At the PBEsol+DMFT level, a neutral interstitial O atom in Pt5Co in Amm2 (36 atoms/cell) shows a largest lasting moment of a d shell in the paramagnet of 1.835 μB and a largest instantaneous moment of a d shell of 1.991 μB. At the hybrid DFT (HSE06) level, a substitutional O impurity at the N site (next to 3 Al and 1 Sc) in AlGaScN3 in P63mc (1 out of 18) (remark: doubtful: it includes the strain energy of another functional's geometry) shows a substitution energy of -0.80 eV. According to DFT-PBEsol, the (100) FeNi surface in P4/nmm (4.9-Å-thick slab) has a magnetic moment of 1.68 μB per atom. According to r²SCAN+rVV10, a substitutional P impurity at the Te site in In2Ag2Se3Te in C2 (1 out of 4) has a substitution energy of 1.21 eV. At the DFT-PBEsol level, Pt2Zn3Sn2 in P63/mmc shows a density of states within about 0.4 eV of the Fermi level of 0.272 states/eV per atom. At the hybrid DFT (HSE06) level, LiLuF4 in I41/a shows a lattice constant a of 5.138 Å, a lattice constant c of 10.57 Å, a density of 6.136 g/cm³, a mean distance to the nearest neighbour of 1.947 Å and a shortest distance between two atoms of 1.894 Å. Measurements on LiLuF4 (I41/a) find a = 5.132, c = 10.59 Å (scheelite type) and a density of 6.186 g/cm³ (scheelite, 300 K). At the DFT (r2SCAN) level, the (001) AlGa2InS6 surface in C2/c (9.3-Å-thick slab) shows an ionization energy of 6.75 eV. At the PBEsol+DMFT level, ZnAg2FeO4 in P2/m shows a largest lasting moment of a d shell in the paramagnet of 3.931 μB and a largest instantaneous moment of a d shell of 4.043 μB.